DFT results

Compound, Symmetry, Method, Result
C14H6BiClN2O4, P-1, r²SCAN+rVV10, ⟨q_Bader⟩(Bi) 1.97 e; ⟨q_Bader⟩(C) 0.40 e; ⟨q_Bader⟩(O) -1.25 e; ⟨q_Bader⟩(N) -1.36 e; ⟨q_Bader⟩(H) 0.12 e; ⟨q_Bader⟩(Cl) -0.61 e
CsCdP3O9, Pnma, r²SCAN, ⟨q_Bader⟩(Cs) 0.92 e; ⟨q_Bader⟩(Cd) 1.52 e; ⟨q_Bader⟩(P) 3.86 e; ⟨q_Bader⟩(O) -1.56 e
TiBa3S5, I4/mcm, r²SCAN+rVV10, ⟨q_Bader⟩(Ba) 1.49 e; ⟨q_Bader⟩(Ti) 1.77 e; ⟨q_Bader⟩(S) -1.25 e
Au4CaSi2, Cmmm, r²SCAN, ⟨q_Bader⟩(Ca) 1.46 e; ⟨q_Bader⟩(Au) -0.64 e; ⟨q_Bader⟩(Si) 0.54 e
TaCu2Se4, P-42m, r²SCAN+rVV10, ⟨q_Bader⟩(Cu) 0.39 e; ⟨q_Bader⟩(Ta) 1.75 e; ⟨q_Bader⟩(Se) -0.63 e
Ni9NbSi2, P4/mmm, r²SCAN, ⟨q_Bader⟩(Nb) 1.28 e; ⟨q_Bader⟩(Ni) -0.23 e; ⟨q_Bader⟩(Si) 0.38 e
C3H7N3O4S, P21/c, r²SCAN+rVV10, ⟨q_Bader⟩(C) 0.84 e; ⟨q_Bader⟩(H) 0.26 e; ⟨q_Bader⟩(O) -1.25 e; ⟨q_Bader⟩(N) -1.10 e; ⟨q_Bader⟩(S) 3.93 e
IrRhZr2, Cmcm, r²SCAN, ⟨q_Bader⟩(Zr) 1.70 e; ⟨q_Bader⟩(Rh) -1.34 e; ⟨q_Bader⟩(Ir) -2.06 e